Simulation summary

| Compound | Case | Functional | Remark | Result |
|---|---|---|---|---|
| a-InZnO (In:Zn = 1:3) | O atom (bonded to 1 In and 3 Zn; 2.57 Å from the defect) at interstitial H (charge -1; as H on metal; nearest metals Zn at 1.7 Å, Zn at 1.7 Å, Zn at 2.5 Å, Zn at 2.7 Å and Zn at 2.8 Å) | HSE06 on r2SCAN geometries | such values missed their lab check; a learned potential made the glass; usually not the lowest form at this charge | quadrupole coupling C_Q of ¹⁷O -2.21 MHz |
| a-InGaO (In:Ga = 1:2) | O atom (bonded to 3 In and 1 Ga at 1.94 to 2.36 Å), pristine, quenched model 1 | LAK on r2SCAN geometries | such values missed their lab check; a learned potential made the glass; the sign means little, as η is near 1 | quadrupole coupling C_Q of ¹⁷O 2.71 MHz |
| amorphous InGaZnO₄ (a-InGaZnO₄) | O atom (bonded to 3 In and 1 Ga; 3.92 Å from the defect) at interstitial H (charge +1; as a hydroxyl; nearest metals Zn at 2.3 Å, Ga at 2.5 Å, Zn at 2.6 Å, Ga at 2.7 Å and Zn at 3.4 Å) | r²SCAN | such values missed their lab check; a learned potential made the glass | quadrupole coupling C_Q of ¹⁷O 3.53 MHz; field-gradient asymmetry η 0.10 |
| a-GaZnO (Ga:Zn = 2:1) | O atom (bonded to 2 Ga and 1 Zn; 3.22 Å from the defect) at an O vacancy holding one H (charge -1; as H on metal; the missing O was bonded to 2 Ga and 1 Zn; nearest metals Ga at 1.3 Å, Ga at 2.0 Å, Zn at 2.1 Å, Ga at 3.1 Å and Ga at 3.3 Å) | HSE06 on r2SCAN geometries | such values missed their lab check; a learned potential made the glass; metals trap two of the electrons, and in HSE06 such forms are almost never as stable as charge +1; the sign means little, as η is near 1 | quadrupole coupling C_Q of ¹⁷O -4.82 MHz |
| a-InGaO (In:Ga = 1:1) | O atom (bonded to 3 In; to 3 In and 1 Ga without the defect; 1.62 Å from the defect) at interstitial H (charge -1; as a hydroxyl; nearest metals Ga at 2.5 Å, In at 2.6 Å, In at 2.8 Å, In at 2.9 Å and In at 3.0 Å) | r²SCAN | such values missed their lab check; a learned potential made the glass; metals trap two of the electrons, and in HSE06 such forms are almost never as stable as charge +1; includes a lasting rearrangement of the glass | quadrupole coupling C_Q of ¹⁷O 3.35 MHz; field-gradient asymmetry η 0.64 |
| a-InGaZnO (In:Ga:Zn = 2:1:2) | O atom (bonded to 2 In, 1 Ga and 1 Zn; 3.04 Å from the defect) at interstitial H (charge -1; as a hydroxyl; nearest metals Zn at 2.4 Å, In at 2.5 Å, Zn at 2.7 Å, Zn at 2.7 Å and In at 2.9 Å) | r²SCAN | such values missed their lab check; a learned potential made the glass; metals trap two of the electrons, and in HSE06 such forms are almost never as stable as charge +1; includes a lasting rearrangement of the glass | quadrupole coupling C_Q of ¹⁷O -1.86 MHz; field-gradient asymmetry η 0.39 |
| a-InGaZnO (In:Ga:Zn = 10:1:1) | O atom (bonded to 2 In and 1 Ga at 1.89 to 2.12 Å), pristine, quenched model 3 | r²SCAN | such values missed their lab check; a learned potential made the glass | quadrupole coupling C_Q of ¹⁷O 4.42 MHz; field-gradient asymmetry η 0.24 |
| a-InZnO (In:Zn = 1:5) | O atom (bonded to 1 In and 3 Zn; to 4 Zn without the defect; 3.87 Å from the defect) at interstitial H (charge -1; as a hydroxyl; nearest metals In at 2.3 Å, Zn at 2.4 Å, Zn at 2.5 Å, Zn at 2.5 Å and Zn at 2.6 Å) | HSE06 on r2SCAN geometries | such values missed their lab check; a learned potential made the glass; metals trap two of the electrons, and in HSE06 such forms are almost never as stable as charge +1 | quadrupole coupling C_Q of ¹⁷O -1.84 MHz |
| a-InGaZnO (In:Ga:Zn = 5:1:6) | O atom (bonded to 1 In and 3 Zn; 4.00 Å from the defect) at interstitial H (charge -1; as a hydroxyl; nearest metals In at 2.5 Å, In at 2.6 Å, Zn at 2.6 Å, Zn at 2.7 Å and In at 2.9 Å) | r²SCAN | such values missed their lab check; a learned potential made the glass; it may ionize in a larger cell; metals trap two of the electrons, and in HSE06 such forms are almost never as stable as charge +1; includes a lasting rearrangement of the glass | quadrupole coupling C_Q of ¹⁷O -2.50 MHz; field-gradient asymmetry η 0.45 |
| a-InGaZnO (In:Ga:Zn = 1:3:2) | O atom (bonded to 1 In, 1 Ga and 2 Zn; 2.98 Å from the defect) at an O vacancy holding two H (charge 0; as two H on metals; the missing O was bonded to 1 Ga and 3 Zn; nearest metals Ga at 1.8 Å, Zn at 2.0 Å, Zn at 2.2 Å, Zn at 2.2 Å and Ga at 3.0 Å) | HSE06 on r2SCAN geometries | such values missed their lab check; a learned potential made the glass | quadrupole coupling C_Q of ¹⁷O -2.96 MHz |
| a-InGaZnO (In:Ga:Zn = 3:1:1) | O atom (bonded to 2 In and 2 Zn at 2.00 to 2.21 Å), pristine, quenched model 4 | r2SCAN with semicore states | such values missed their lab check; a learned potential made the glass | quadrupole coupling C_Q of ¹⁷O 2.40 MHz |
| a-InZnO (In:Zn = 2:1) | O atom (bonded to 2 In and 2 Zn; 2.78 Å from the defect) at interstitial H (charge -1; as a hydroxyl; nearest metals Zn at 2.2 Å, In at 2.6 Å, Zn at 2.9 Å, In at 3.1 Å and In at 3.1 Å) | r²SCAN | such values missed their lab check; a learned potential made the glass; the structure isn't a minimum in HSE06; it may ionize in a larger cell; metals trap two of the electrons, and in HSE06 such forms are almost never as stable as charge +1; includes a lasting rearrangement of the glass; the sign means little, as η is near 1 | quadrupole coupling C_Q of ¹⁷O 1.39 MHz; field-gradient asymmetry η 0.94 |